Calculated properties

Calculations on a-ZnO–Ga2O3–Al2O3–ZrO2 (65.4 mol% ZnO, 15.1 mol% Ga2O3, 10.7 mol% Al2O3, 8.8 mol% ZrO2) with r2SCAN (remark: a learned potential made the glass) yield an ε(0) of 11.940.
Calculations on a-SiO2–HfO2–Nb2O5–Ga2O3 (60.3 mol% SiO2, 27.9 mol% HfO2, 7.3 mol% Nb2O5, 4.5 mol% Ga2O3) with r2SCAN (remark: a learned potential made the glass) yield an ε(0) of 8.378.
With r2SCAN, we obtain for a-Ta2O5–SiO2–HfO2 (36.1 mol% Ta2O5, 34 mol% SiO2, 29.9 mol% HfO2) (remark: a learned potential made the glass) an ε(0) of 13.261.
Calculations on a-As37Ge32Te31 with r2SCAN (remark: a learned potential made the glass) yield an ε(0) of 21.675.
With r2SCAN, we obtain for a-Nb2O5–TiO2–ZrO2 (40.8 mol% Nb2O5, 45.1 mol% TiO2, 14.1 mol% ZrO2) (remark: a learned potential made the glass) an ε(0) of 25.342.
With r2SCAN, we obtain for a-Ge39Sb28Se20Te13 (remark: a learned potential made the glass) an ε(0) of 27.245.
Calculations on a-HfO2–Ta2O5–ZrO2 (47.1 mol% HfO2, 17.6 mol% Ta2O5, 35.3 mol% ZrO2) with r2SCAN (remark: a learned potential made the glass) yield an ε(0) of 20.840.
With r2SCAN, we obtain for a-Si0.76La0.24O0.48N0.93 (remark: a learned potential made the glass) an ε(0) of 13.016.